First-principles data

At the PBEsol on HSE06 geometries level, the complex formed by a Li dopant on a Mg site and a B dopant on a Mg site (Li_Mg–B_Mg) in magnesium oxide (charge -1, spin 1/2, about Cs symmetry, nucleus: Mg with 6 O at 2.04 to 2.14 Å and 1 B at 2.51 Å, 2.51 Å from the atom with the most spin, mean of 2 alike) (remark: the isotropic part lacks core polarization) shows an isotropic hyperfine constant a(²⁵Mg) of -6.80 MHz and an anisotropic ²⁵Mg hyperfine coupling constant b (A∥ = a + 2b) of -0.12 MHz.
At the DD-PBE0 on HSE06 geometries level, the complex formed by a Mg dopant on a B site and a C dopant on a N site (Mg_B–C_N) in h-boron nitride (at the measured lattice, charge +1, spin 1/2, about Cs symmetry, nucleus: Mg with 3 N at 2.01 to 2.10 Å and 1 C at 2.10 Å, part of the defect, 2.01 Å from the atom with the most spin) (remark: the isotropic part lacks core polarization) shows an isotropic hyperfine constant a(²⁵Mg) of 6.83 MHz and an anisotropic ²⁵Mg hyperfine coupling constant b (A∥ = a + 2b) of -0.59 MHz.